Simulation summary

monoclinic thallium(III) bromide [C2/m, no. 12] by r2SCAN+rVV10 → E$_{form}$ -0.58 eV per atom [expt.: TlBr3 (phase not stated): formation enthalpy = -250 kJ/mol (298.15 K)]
Y2ZnS4 [Pnma], Zr on Y's site, site 4a at 0 0 0 by DFT-HSE06 → (1+/0) CTL above the VBM 2.42 eV, (1+/0) CTL below the CBM 0.96 eV, (0/1-) CTL above the VBM 3.28 eV, (0/1-) CTL below the CBM 0.10 eV
Ruddlesden-Popper Al$_{2}$La$_{2}$SrO$_{7}$, missing O atom ($\mathrm{v_{O}}$), 2b lattice site, (x, y, z) = (0, 0, 0.5), growth limit where this defect forms most easily by r2SCAN with HSE06 band edges (remark: further charges may be stable) → E$_{form}$ (E$_{F}$ at midgap) -1.88 eV
alpha-PbO2-type GeO2 [Pbcn], (001) surface, ending in O over Ge by DFT-r2SCAN → surface energy 1.53 J m⁻²
SrFe$_{0.5}$Mo$_{0.5}$O$_{3}$ [Pm$\bar{3}$m, no. 221], random solid solution by r2SCAN+U → E$_{form}$ -2.55 eV per atom
zinc-blende gallium arsenide [F$\bar{4}$3m, no. 216], Pb dopant on a Ga site ($\mathrm{Pb_{Ga}}$) by r2SCAN with HSE06 band edges → unpaired-spin count for q = +1 0.00, unpaired-spin count for q = 0 1
scheelite-type calcium molybdate, interstitial H atom ($\mathrm{H_{i}}$) by DD-RSH-CAM → free-to-bound emission linewidth at room temperature (hole capture in charge state 0) 0.79 eV
CaF2 [Fm-3m], N migration by the interstitial mechanism, fluorite-type, charge +1, unpaired electrons: 2 by DFT-r2SCAN → E$_{mig}$ for 3D diffusion 0.65 eV
hexagonal zirconium disulfide [P6$_{3}$mc, no. 186], interstitial Li atom ($\mathrm{Li_{i}}$) by DFT-HSE06 → (1+/0) CTL above the VBM 1.76 eV, (1+/0) CTL below the CBM 0.02 eV
β-silver metavanadate [Cm, no. 8], (010) facet, terminated by AgVO$_{3}$ over AgVO$_{3}$, from the bulk band edges by DFT-HSE06 → IP 7.41 eV
K2ReOCl5 [Pnma], (011) surface, ending in KCl over Cl and O, from the bulk band edges by DFT-HSE06 → CBM depth below vacuum 3.67 eV
monoclinic Al$_{2}$InSb$_{3}$ [Cc, no. 9], Mg dopant on an Al site ($\mathrm{Mg_{Al}}$), Wyckoff position 4a (0.0, 0.25, 0.5) by DFT-HSE06 → (0/1-) CTL above the VBM 0.03 eV, (0/1-) CTL below the CBM 1.59 eV